First-principles data

With r²SCAN+rVV10, we obtain for the etch step (*Ge)(*GeF)GeF2 + H(g) → (*Ge)GeHF2 + *GeF• (H• breaking the Ge-Ge chain bond; once the site has reacted with 1 F2) on Ge(110) with one F on each top Ge atom (1.36 nm^2 surface supercell) (remark: not checked against measurements) an E(product) − E(separated reactants) of -1.54 eV and a reaction energy relative to the separated reactants, at the most favorable site found of -1.61 eV. With r²SCAN on r²SCAN+rVV10 geometries, we obtain for the reaction Hf-O + HBr → Hf-Br + H-O of one molecule with one Hf-O bond in Hf2Si2O5N2 glass (at one reaction site screened for a low transition-state energy, with a 2.01 Å bond, first shell of attacked Hf: 5 O and 1 N, of leaving O: 1 Si and 2 Hf at 94° and 162° from that bond) (remark: the same calculation in r2SCAN+rVV10 missed its lab check on reaction energies; a learned potential made the glass; other bonds change too; the search is unsure in glasses with a metal; the molecule falls apart with no barrier) a product-state energy with the free molecule plus empty glass as the zero of energy (negative = more stable) of 0.56 eV. With rev-vdW-DF2//r²SCAN+rVV10, we obtain for the etch step *OH + *OH → *O + H2O(g) (H2O forming from OH and a neighbouring OH; once the site has reacted with 2 HBr) on clean alpha-Al2O3 (1-102) (supercell cross-section 1.22 nm²) (remark: not checked against measurements; other bonds change too; the initial surface may have a lower form) a reaction energy (to the separated products, at the best site found) of 2.68 eV. With RPBE//rev-vdW-DF2, we obtain for the reaction AlCpCl* → AlCl* + (Cp)* on Al-terminated Ni2Al3(10-11) (remark: this method puts whole depositions too far uphill) a reaction energy at infinite separation of the adsorbed species of -0.90 eV. With rev-vdW-DF2 on r²SCAN+rVV10 geometries, we obtain for the reaction Si-O + CH3OH → Si-OCH3 + H-O of one molecule with one Si-O bond in HfSiO4 glass (one scissile bond (1.6 Å, chosen for a low TS), attacked Si center bound to 4 O, leaving-group O to 1 Si and 1 Hf at 151° to the scissile bond) (remark: the same calculation in r2SCAN+rVV10 missed its lab check on reaction energies; a learned potential made the glass; other bonds change too; the search is unsure in glasses with a metal; the attacked bond doesn't fully break) a product-state energy with the free molecule plus empty glass as the zero of energy (negative = more stable) of -0.25 eV. Calculations on the reaction CoI* → Co* + I* on Co/Si-terminated CoSi2(110) with rev-vdW-DF2 (remark: this method puts whole depositions too far uphill) yield a reaction energy at infinite separation of the adsorbed species of -0.20 eV. Calculations on the reaction In(CH3)2* → InCH3* + CH3* (decomposition of an adsorbed fragment; the group's CH3 moves to a surface Ga atom that is three or more bonds from its site, and its In atom bonds to a surface Ga atom that is three or more bonds from its site) at two bonded surface atoms (Ga-CH3 and P-In(CH3)2) on otherwise clean GaP(110) surface (periodic surface cell, 1.25 nm²) with ωB97M-V//r²SCAN+rVV10 (remark: not checked against measurements) yield an energy of reaction of 0.45 eV and a reaction energy for forming the product at the most favourable site found of -0.50 eV. With RPBE//rev-vdW-DF2, we obtain for the reaction Hf(N(CH3)2)3(NH3)(Cp)* → Hf(N(CH3)2)2(NH3)(Cp)* + N(CH3)2* on Hf/N-terminated HfN(100) (remark: this method puts whole depositions too far uphill) a reaction energy at infinite separation of the adsorbed species of -0.71 eV. Calculations on the reaction Cu(hfac)(cod)* → Cu(cyclo[CCH2CH2CHCHCH2CH2CH])(hfac)* + H* on Al-terminated θ-CuAl2(001) (cod: 1,5-cyclooctadiene, hfac: hexafluoroacetylacetonate) with rev-vdW-DF2 (remark: this method puts whole depositions too far uphill; a bond is so stretched that an adsorbate may be little more than its pieces; the surface itself rearranges) yield a reaction energy at infinite separation of the adsorbed species of -0.32 eV. Calculations on the reaction SiH3CH3* → CH3* + SiH3* on Ni/Si-terminated NiSi(111) precovered with 1.9 (EtCp) per nm² (cell cross-section 1.54 nm^2) with optB88-vdW//rev-vdW-DF2 (remark: not checked against measurements) yield a reaction energy at infinite separation of the adsorbed species of -1.31 eV. With r²SCAN+rVV10, we obtain for the reaction O-H* + GeF4 → O-GeF3* + HF (first ligand exchange) on hydroxylated m-HfO2(-111) (2.3 terminal OH nm⁻², 2.3 bridging OH nm⁻²) (slab area 1.31 nm² per cell) (remark: not checked against measurements) a reaction energy from separated reactants to separated products of -1.91 eV, a reaction energy from isolated reactants to adsorbed products (before desorption) of -2.70 eV and a desorption energy of the gas-phase product of 0.79 eV. Calculations on the reaction O-MoCl4* + H2O2 → O-MoCl3(OOH)* + HCl (co-reactant's ligand exchange; following O-H* + MoCl5 → O-MoCl4* + HCl; the grafted Mo is bonded to one O of the surface) on hydroxylated α-cristobalite SiO2(101) with 4.9 single silanols per nm² (periodic surface cell, 1.63 nm²) with r²SCAN+rVV10 (remark: not checked against measurements; other bonds change too) yield a reaction energy from separated reactants to separated products of -0.05 eV, a reaction energy from separated reactants to adsorbed products, before desorption of -0.59 eV and a desorption energy of the gaseous product of 0.54 eV. Calculations on the reaction TiI4* + Si* → TiI3* + SiI* on Si/Ti-terminated C54-TiSi2(131) (axes a < b < c) with optB88-vdW//rev-vdW-DF2 (remark: this method puts whole depositions too far uphill) yield a reaction energy at infinite separation of the adsorbed species of -0.11 eV. Calculations on the reaction N2O* → N2* + O* on Rh(111) precovered with 6.0 Cl per nm² (1.01 nm² cell) with RPBE//rev-vdW-DF2 (remark: not checked against measurements) yield a reaction energy at infinite separation of the adsorbed species of -1.72 eV. Calculations on the reaction AlCpI* → AlI* + (Cp)* on Al-terminated NiAl(100) with rev-vdW-DF2 (remark: this method puts whole depositions too far uphill; an adsorbate's ring lies on the surface, and has nearly left its metal) yield a reaction energy at infinite separation of the adsorbed species of -0.72 eV. Calculations on the reaction Cu(P(CH3)3)(Cp)* + O* → Cu(cyclo[CCHCHCHCH])(P(CH3)3)* + OH* on Cu(111) with rev-vdW-DF2 (remark: this method puts whole depositions too far uphill; an adsorbate's ring lies on the surface, and has nearly left its metal) yield a reaction energy at infinite separation of the adsorbed species of -0.50 eV. Calculations on the reaction Ni(EtCp)2* → Ni(EtCp)* + (EtCp)* on Ni(111) with optB88-vdW//rev-vdW-DF2 (remark: this method puts whole depositions too far uphill) yield a reaction energy at infinite separation of the adsorbed species of -1.75 eV. With rev-vdW-DF2//r²SCAN+rVV10, we obtain for the etch step *RuF2 + *F → RuF3(g) (the Ru is an adatom, and takes F from the terrace) on RuAl(110), terrace coverage 4.0 F/nm² (1.00 nm^2 surface supercell) (remark: not checked against measurements; a structure isn't fully relaxed; its electronic state is in doubt; r2SCAN+rVV10's magnetism here may be an artefact; the open-shell product is less sure) a ΔE to the separated products of 5.34 eV, a product desorption energy of 4.47 eV and a product desorption energy from the most stable adsorption geometry found of 5.26 eV. Calculations on the reaction MoI4* + SiCl3* → MoI3* + SiCl3I* on Mo/Si-terminated tetragonal MoSi2(110) with r²SCAN+rVV10//rev-vdW-DF2 (remark: this method puts whole depositions too far uphill) yield a reaction energy at infinite separation of the adsorbed species of 1.00 eV. Calculations on MoNBr* + H* → MoN* + HBr* on the Mo/N-terminated β-Mo2N(001) surface with optB88-vdW//rev-vdW-DF2 (remark: this method puts whole depositions too far uphill) yield a reaction energy at infinite separation of the adsorbed species of 2.57 eV. With r²SCAN+rVV10//rev-vdW-DF2, we obtain for the reaction CH3Br* → CH3* + Br* on Sc/Si-terminated ScSi(010) (axes c < a < b) (remark: not checked against measurements) a reaction energy at infinite separation of the adsorbed species of -2.83 eV. Calculations on the etch step (*N)3Si(NH2) + HCl(g) → (*N)2SiCl(NH2) + *NH (HCl breaking the Si-N back bond) on β-Si3N4(10-10) slab capped with 4.5 NH2/nm² and 4.5 NH/nm² (supercell cross-section 1.32 nm²) with rev-vdW-DF2//r²SCAN+rVV10 (remark: not checked against measurements) yield an E(product) − E(separated reactants) of 0.46 eV and a reaction energy at the most favourable site found (product relative to separated reactants) of 0.33 eV. With RPBE//rev-vdW-DF2, we obtain for the SiH2I2* → SiHI2* + H* step on Ni-terminated δ-Ni2Si(100), indexed with b < a < c, at an Si precoverage of 13.4 nm⁻² (cell cross-section 1.05 nm^2) (remark: not checked against measurements; the surface itself rearranges) a reaction energy at infinite separation of the adsorbed species of -1.47 eV. Calculations on AlH(CH3)2* → Al(CH3)2* + H* on Cl-precovered Al/Sc-terminated Al3Sc(111) (8.6 Cl/nm²) (cell cross-section 1.16 nm^2) with r²SCAN+rVV10//rev-vdW-DF2 (remark: this method puts whole depositions too far uphill; the layer rearranges into a higher form than its reference, and a lower one may exist) yield a reaction energy at infinite separation of the adsorbed species of -0.32 eV. With RPBE//rev-vdW-DF2, we obtain for the reaction MoH(Cp)* → Mo(Cp)* + H* on Si-terminated Mo5Si3(110) (remark: this method puts whole depositions too far uphill) a reaction energy at infinite separation of the adsorbed species of -0.11 eV. Calculations on MoOCl3(ads) → MoOCl2(ads) + Cl(ads) on Mo3Si(110) (Si termination, Si precoverage 17.7 nm⁻²) (cell cross-section 1.35 nm^2) with RPBE//rev-vdW-DF2 (remark: this method puts whole depositions too far uphill; the surface itself rearranges; an adsorbed state may be short-lived; the search may have missed a lower arrangement of the layer) yield a reaction energy at infinite separation of the adsorbed species of -0.68 eV. Calculations on the ligand transfer F* + TiBr4 → Br* + TiFBr3, which hands Br to a top La atom (originally bonded to 9 F) on LaF3(0001) (1.33 nm² cell) with r²SCAN+rVV10 (remark: not checked against measurements; other bonds change too) yield a reaction energy from the separated reactants to the separated products of -0.35 eV, a reaction energy from the separated reactants to the adsorbed products, before desorption of -1.70 eV and a product desorption energy of 1.35 eV. Calculations on the reaction O-H* + O-AlMe2* → (O)2AlMe* + CH4 (later ligand exchange; following O-H* + AlMe3 → O-AlMe2* + CH4; the grafted Al is bonded to one O and one OH of the surface) on hydroxylated (0001) surface of hexagonal La2O3 with 10.0 OH groups per nm² (periodic surface cell, 1.20 nm²) with r²SCAN+rVV10 (remark: not checked against measurements; may be largely strain; other bonds change too) yield a reaction energy including product desorption of 0.04 eV, a reaction energy with products still adsorbed of -0.18 eV and a desorption energy of the gaseous product of 0.22 eV. With r²SCAN+rVV10, we obtain for the reaction SiH2Cl* → SiH2* + Cl* (decomposition of an adsorbed fragment; the group's Cl moves to a surface Si atom that is three or more bonds from its site, and its Si atom bonds to a surface Si atom that is two bonds from its site) at the two atoms of one dimer (Ge-SiH2Cl and Ge-Cl) on otherwise bare Si(001)-(2×1) (periodic surface cell, 2.36 nm²) (remark: not checked against measurements; a state with two lone dangling bonds may have a lower, spin-polarized form; the reference surface relaxed to a lower form) an energy of reaction of -0.64 eV. Calculations on the reaction Al(CH3)3F* → Al(CH3)3* + F* on Al-terminated D023-ZrAl3(110) with r²SCAN+rVV10//rev-vdW-DF2 (remark: this method puts whole depositions too far uphill) yield a reaction energy at infinite separation of the adsorbed species of -0.32 eV. Calculations on the surface reaction AlH(CH3)2_ad → Al(CH3)2_ad + H_ad on Al-terminated Al3Ta(110) in the presence of 17.9 coadsorbed Ta per nm² (cell cross-section 1.4 nm^2) with RPBE//rev-vdW-DF2 (remark: this method puts whole depositions too far uphill; it may split as it lands) yield a reaction energy at infinite separation of the adsorbed species of -0.56 eV. With RPBE//rev-vdW-DF2, we obtain for the surface reaction SiH3Cl_ad → SiH3_ad + Cl_ad on Si-terminated NbSi2(10-12) in the presence of 5.2 coadsorbed I per nm² (cell cross-section 1.53 nm^2) (remark: not checked against measurements; the layer rearranges into a higher form than its reference, and a lower one may exist; an adsorbed state may be short-lived) a reaction energy at infinite separation of the adsorbed species of -0.64 eV.